crystal, space group, case, theory, remark, result
Al2PAs, P3m1, -, HSE06@PBE, -, calculated energy band gap 2.4 eV
TaNb2VO10, Pm, -, PBE+D3(BJ), -, formation energy per atom -2.6 eV per atom
Ni3Cu3Sn2, Amm2, "+1.5% biaxial strain in the (001) plane, other dimensions held", optB88-vdW, -, electronic density of states near the Fermi level (within about 0.2 eV) 0.532 states/eV per atom
Ba2LaPO6, Fm-3m, -, PBEsol, -, me* 0.52 m_0
TaW, P4/mmm, -, r2SCAN, -, electronic density of states near the Fermi level (within about 0.2 eV) 0.654 states/eV per atom; ⟨vF⟩ 7.232 10⁵ m/s
FeZrO3, R3c, -, PBE+U, -, maximum local spin moment 3.736 μB
TiNiGe, Pnma, -1.2% biaxial strain in the (010) plane, PBEsol, -, longest Ni–neighbour distance in the first coordination sphere 2.927 Å; strain along the (010) plane normal 1.168 %
kesterite Cu2ZnSnS4, -, -0.75% uniaxial strain along [001], PBE, -, calculated energy band gap 0.0 eV
NiPS3, C2/m, +0.5% uniaxial strain along [100], PBE+D3(BJ), -, total magnetic moment per atom 0.0 μB/atom
MnHfSi, P63/mmc, on the lattice of BeHfSi, r²SCAN+rVV10, -, electronic density of states near the Fermi level (within about 0.2 eV) 0.696 states/eV per atom; electron spin polarization in an energy window around EF -2.06 %; maximum local spin moment 1.763 μB
TiPt3Si4, Pm, -0.75% biaxial strain in the (001) plane, r2SCAN, -, longest Si–neighbour distance in the first coordination sphere 2.774 Å; strain along the (001) plane normal 0.790 %
HgZnGa4S8, C2, at 3 GPa, PBE, -, calculated energy band gap 1.8 eV
Mg5ZnS6, C2/m, "+2% uniaxial strain along [100], other dimensions held", WC, -, mh* (harmonic average over directions) 0.698 m_0; strain-induced change in total energy 3.088 meV atom⁻¹; uniaxial stress (tension positive) 2.798 GPa
Gd2PbGe2, P4/mbm, -, PBE+U, -, volume 25 Å3/atom
InGa3Sb4, R3m, at 2 GPa, PET-OMat-S (machine-learned potential), -, lowest optical-branch frequency at the BZ center (negative for an imaginary mode) 27.63 cm-1
Cs3Cl2Br, Immm, -3.6% uniaxial strain along [100], PBEsol, doubtful, mh* (harmonic average over directions) 1.571 m_0